Computed values

PET-OMat-S (machine-learned potential) gives TaMnIr2 in Pmmm, orthorhombic (+1.5% (001) biaxial strain, out-of-plane dimension fixed) (remark: not the ground state) an energy relative to the unstrained structure of 10.86 meV atom⁻¹ and a mean biaxial stress (tension positive) of 7.724 GPa.
HSE06+D3(BJ) predicts that Nb2Ta2SSe7 in P3m1, trigonal has a mean density of states in a window of roughly ±0.4 eV centred on E_F of 0.415 states/eV per atom.
r2SCAN predicts that Cd3BeSe4 in R3m has a cell volume per atom of 25.9 Å3/atom.
r2SCANh predicts that C3H3IN2O3 in P21/m, monoclinic (at 1.5 gigapascals) has a calculated lowest direct bandgap of 3.442 eV.
r2SCAN gives La2Zr2Se7 in Fd-3m, cubic (remark: doubtful) a harmonic mean of the directional hole effective masses of 0.274 mₑ.
r2SCAN predicts that TaMoCo6 in P-6m2, hexagonal has a cell volume per atom of 11.4 Å3/atom.
PET-OMat-S (machine-learned potential) predicts that Cd2Hg4S5Se in P3m1, trigonal has a bulk elastic modulus of 48 GPa.
r2SCAN predicts that cubic perovskite PbMoO3 in Pm-3m has an optical reflectivity at a wavelength of 589 nm of 51.77 %, a n(589 nm) of 1.227, an optical constant k at λ = 589 nm of 2.284, a n(193 nm) of 2.341 and an optical constant k at λ = 193 nm of 1.336.
MS1 predicts that Ag2Cu3CoSn2 in Pm, monoclinic (at 6 gigapascals) has a mean density of states in a window of roughly ±0.2 eV centred on E_F of 0.451 states/eV per atom.
HLE17 gives B2SbAs in Cm, monoclinic a calculated lowest direct bandgap of 1.067 eV.
PBEsol+DMFT gives Mn2NiIn3 in P4/mmm, tetragonal (+1% isotropic strain within the (110) plane) a calculated energy band gap of 0.00 eV.
SevenNet-l3i5 (machine-learned potential) predicts that Ba2HfGeO6 in P4/mmm, tetragonal has a lowest Γ-point phonon frequency excluding acoustic modes (imaginary reported as negative) of -183.8 cm⁻¹.
r2SCAN+rVV10 gives Pd3SnSSe4 in P3m1 a mean density of states in a window of roughly ±0.2 eV centred on E_F of 0.387 states/eV per atom.
BLYP predicts that Ru9Rh in P-6m2 has a calculated energy band gap of 0.00 eV.
SevenNet-l3i5 (machine-learned potential) predicts that TiMo4 in C2/m, monoclinic (+1% isotropic strain within the (010) plane) has an energy relative to the unstrained structure of 1.965 meV atom⁻¹ and a mean biaxial stress (tension positive) of 1.975 GPa.
mBEEF predicts that MgK2SiSe4 in I-42m has a cell volume per atom of 31.7 Å3/atom.
HSE06 predicts that RbZnCrF6 in P312 has a net magnetic moment μ of 0.33 μB per atom.
mBEEF predicts that Ca4Sn3O10 in I4/mmm has a formation energy per atom of -2.45 eV/atom.
r2SCAN gives TiPd6Ge6 in P6/mmm, hexagonal a crystallographic density D_x of 8.876 g/cm³, a nearest-neighbor distance averaged over all atoms of 2.560 Å, a cell parameter a of 5.533 Å, a c lattice constant of 7.917 Å and an average nearest-neighbor distance at the 10-coordinate Pd site of 2.694 Å.
PBEsol gives TaRh6Al5 in Cmmm, orthorhombic a crystallographic density D_x of 9.423 g/cm³, a nearest-neighbor distance averaged over all atoms of 2.592 Å, a cell parameter a of 4.274 Å, a lattice constant b of 12.78 Å, a c lattice constant of 6.021 Å and an average nearest-neighbor distance at the 14-coordinate Rh site of 2.784 Å.
PET-MAD-S 1.6 (machine-learned potential) predicts that SrLiZnAs2 in I-4m2 has a bulk elastic modulus of 52 GPa.
PBEsol predicts that Ba3SrTaNbO9 in P3m1, trigonal has a calculated energy band gap of 3.22 eV.
PET-OMat-S (machine-learned potential) gives CaCrRh2 in P4/mmm, tetragonal a stiffness matrix element C44 of 46.67 GPa, a Hill-averaged Poisson ratio of 0.331, a longitudinal sound speed in the polycrystalline material of 4.795 km/s, an aggregate shear-wave velocity V_S of 2.412 km/s and an elastic-constant Debye temperature T_D of 316.6 K.
RPA@r2SCAN predicts that LiLaSe2 in R-3m, rhombohedral (remark: doubtful: it includes the strain energy of another functional's geometry) has a formation energy per atom of -1.89 eV/atom.
GW (G0W0 from r2SCAN) predicts that Ag4Zn2SnSiO8 in P1, triclinic has a calculated lowest direct bandgap of 1.525 eV.
PBEsol+DMFT predicts that Sc2CoPb in P4/mmm, tetragonal has a largest screened d-shell local moment in the paramagnetic phase of 0.339 μB, a highest instantaneous on-site magnetic moment of the d electrons of 1.441 μB and a mass enhancement m*/m of 1.331.
HSE06 gives Ti3Sb in Cmcm, orthorhombic a formation energy per atom of -0.40 eV/atom.
WC predicts that LuCo5 in P6/mmm (remark: doubtful: it includes the strain energy of another functional's geometry) has a formation energy per atom of -0.11 eV/atom.
LDA predicts that TiW3S7Te in P3m1 has a mean density of states in a window of roughly ±0.4 eV centred on E_F of 0.167 states/eV per atom.
PBEsol predicts that BaMgYTaO6 in F-43m, cubic has an average electron effective mass of 0.65 mₑ.
HSE06 gives stannite Ag2ZnSiSe4 (-1.5% isotropic strain within the (001) plane) a calculated lowest direct bandgap of 1.558 eV, an energy relative to the unstrained structure of 2.276 meV atom⁻¹ and a mean biaxial stress (tension positive) of -0.980 GPa.
mBEEF predicts that CsTaI3 in P63/mmc, hexagonal (remark: doubtful: it includes the strain energy of another functional's geometry) has a formation energy per atom of -0.72 eV/atom.